With HSE06 on r²SCAN geometries, we obtain for an O atom (bonded to 1 In, 1 Ga and 1 Zn; 1.92 Å from the defect) at interstitial H (charge -1; as a hydroxyl; nearest metals Ga at 2.4 Å, Zn at 2.5 Å, Zn at 2.5 Å, In at 2.6 Å and In at 3.1 Å) in low-density non-crystalline InGaZnO4 (mass density 5.24 g/cm³) (remark: such values missed their lab check; a learned potential made the glass; metals trap two of the electrons, and in HSE06 such forms are almost never as stable as charge +1; includes a lasting rearrangement of the glass) a NQCC C_Q for ¹⁷O of 4.29 MHz. With r2SCAN, we obtain for an O atom (bonded to 2 In, 1 Ga and 1 Zn; 2.82 Å from the defect) at an O vacancy holding one H (charge -1; as H on metal; the missing O was bonded to 1 In, 1 Ga and 2 Zn; nearest metals In at 1.4 Å, In at 2.1 Å, In at 2.1 Å, Zn at 3.0 Å and Ga at 3.4 Å) in amorphous In-Ga-Zn oxide (In:Ga:Zn = 4:2:3) (remark: such values missed their lab check; a learned potential made the glass; metals trap two of the electrons, and in HSE06 such forms are almost never as stable as charge +1) a NQCC C_Q for ¹⁷O of -2.27 MHz and an electric field gradient asymmetry parameter of 0.52. With HSE06 on r²SCAN geometries, we obtain for an O atom (bonded to 4 In; 3.10 Å from the defect) at an O vacancy (charge 0; the missing O was bonded to 4 In; nearest metals In at 1.6 Å, In at 1.8 Å, In at 2.4 Å, In at 2.5 Å and In at 3.7 Å) in amorphous In2O3 (remark: such values missed their lab check; a learned potential made the glass) a NQCC C_Q for ¹⁷O of -2.43 MHz. Calculations on an O atom (bonded to 1 In, 2 Ga and 1 Zn; 2.63 Å from the defect) at interstitial H (charge -1; as H on metal; nearest metals Zn at 1.7 Å, Ga at 1.8 Å, In at 2.6 Å, Ga at 3.2 Å and Zn at 3.2 Å) in amorphous In-Ga-Zn oxide (In:Ga:Zn = 3:1:2) with r2SCAN (remark: such values missed their lab check; a learned potential made the glass; usually not the lowest form at this charge; the sign means little, as η is near 1) yield a NQCC C_Q for ¹⁷O of 3.10 MHz and an electric field gradient asymmetry parameter of 0.96. With r2SCAN, we obtain for an O atom (bonded to 3 Ga; 3.42 Å from the defect) at interstitial H (charge -1; as H on metal; nearest metals Ga at 1.5 Å, Ga at 2.1 Å, In at 2.8 Å, Ga at 2.8 Å and In at 2.9 Å) in In-Ga-O in the amorphous phase (In:Ga at. ratio 1:2) (remark: such values missed their lab check; a learned potential made the glass; usually not the lowest form at this charge) a NQCC C_Q for ¹⁷O of 4.22 MHz and an electric field gradient asymmetry parameter of 0.24. Calculations on an O atom (bonded to 1 In and 2 Ga; 3.60 Å from the defect) at interstitial H (charge -1; as a hydroxyl; nearest metals In at 2.7 Å, In at 2.7 Å, In at 3.0 Å, In at 3.3 Å and In at 3.5 Å) in amorphous InGaZnO_x (In/Ga/Zn molar ratio 3/1/1) with r2SCAN (remark: such values missed their lab check; a learned potential made the glass; it may ionize in a larger cell; metals trap two of the electrons, and in HSE06 such forms are almost never as stable as charge +1) yield a NQCC C_Q for ¹⁷O of 4.67 MHz and an electric field gradient asymmetry parameter of 0.52. Calculations on an O atom (bonded to 3 In at 2.02 to 2.18 Å) in amorphous In-Ga oxide (In:Ga = 3:1) (defect-free, quenched sample 1) with HSE06 on r²SCAN geometries (remark: such values missed their lab check; a learned potential made the glass) yield a NQCC C_Q for ¹⁷O of 4.89 MHz. Calculations on an O atom (bonded to 3 Ga; 3.29 Å from the defect) at interstitial H (charge -1; as a hydroxyl; nearest metals Ga at 2.6 Å, Ga at 2.6 Å, Ga at 2.8 Å, Ga at 2.9 Å and Ga at 3.1 Å) in amorphous Ga2O3 with LAK on r²SCAN geometries (remark: such values missed their lab check; a learned potential made the glass; metals trap two of the electrons, and in HSE06 such forms are almost never as stable as charge +1; includes a lasting rearrangement of the glass) yield a NQCC C_Q for ¹⁷O of 6.21 MHz. With LAK on r²SCAN geometries, we obtain for an O atom (bonded to 4 In; 3.19 Å from the defect) at an O vacancy holding one H (charge -1; as H on metal; the missing O was bonded to 3 In; nearest metals In at 1.9 Å, In at 2.0 Å, In at 2.4 Å, In at 2.7 Å and Zn at 4.0 Å) in In-Zn-O in the amorphous phase (In:Zn at. ratio 5:1) (remark: such values missed their lab check; a learned potential made the glass; the structure isn't a minimum in HSE06; it may ionize in a larger cell; metals trap two of the electrons, and in HSE06 such forms are almost never as stable as charge +1; the sign means little, as η is near 1) a NQCC C_Q for ¹⁷O of -2.07 MHz. Calculations on an O atom (bonded to 1 In, 1 Ga and 1 Zn at 1.89 to 2.09 Å) in amorphous InGaZnO_x (In/Ga/Zn molar ratio 4/1/1) (defect-free, melt-quenched sample 1) with r²SCAN with semicore states (remark: such values missed their lab check; a learned potential made the glass) yield a NQCC C_Q for ¹⁷O of 4.54 MHz. With LAK on r²SCAN geometries, we obtain for an O atom (bonded to 1 In and 2 Ga at 1.82 to 2.22 Å) in amorphous InGaZnO_x (In/Ga/Zn molar ratio 3/2/1) (defect-free, melt-quenched sample 2) (remark: such values missed their lab check; a learned potential made the glass) a NQCC C_Q for ¹⁷O of 5.01 MHz. Calculations on an O atom (bonded to 1 In and 2 Zn at 1.98 to 2.08 Å) in In-Zn-O in the amorphous phase (In:Zn at. ratio 1:3) (defect-free, melt-quenched sample 1) with LAK on r²SCAN geometries (remark: such values missed their lab check; a learned potential made the glass) yield a NQCC C_Q for ¹⁷O of 2.23 MHz. With r2SCAN, we obtain for an O atom (bonded to 3 In and 1 Ga; 3.92 Å from the defect) at an O vacancy (charge +2; the missing O was bonded to 3 In and 1 Ga; nearest metals In at 2.1 Å, Ga at 2.1 Å, In at 2.4 Å, In at 2.7 Å and Ga at 3.1 Å) in amorphous In-Ga oxide (In:Ga = 2:1) (remark: such values missed their lab check; a learned potential made the glass) a NQCC C_Q for ¹⁷O of -1.31 MHz and an electric field gradient asymmetry parameter of 0.42.